Computed values

Hf2SeSTe2, sheet by PBE (remark: doubtful: the cell and its end members may not have kept one structure) → mixing enthalpy ΔH_mix with respect to HfSeTe and HfSTe in the same 2D structure -1.407 meV per atom